Computed values

At the TASK level, oxygen vacancy (V_O) close to the interface between amorphous SiO2 and amorphous InGaZnO4 (model 2) (5.7 Å into the amorphous SiO2 from interface 2) (remark: one site in one model; the same calculation in HSE06 missed its lab check) shows a (+2/0) charge transition level above the a-InGaZnO4 VBM of 1.92 eV.
According to HSE06, hydrogen interstitial near the heterointerface of an amorphous Al2O3 film on amorphous InGaZnO4 (0.5 Å into the amorphous InGaZnO4 from interface 1, bonded to 1 O at charge +1, bonded to 1 Ga + 1 Zn at charge -1) (remark: one site in one model; a metastable level; this method missed its lab check) has a (0/-1) charge transition level above the a-InGaZnO4 VBM of 1.85 eV, a trap level (0/-1) below EC of a-InGaZnO4 of 0.77 eV, a (0/-1) charge transition level above the a-Al2O3 VBM of 1.46 eV and a trap level (0/-1) below EC of a-Al2O3 of 3.98 eV.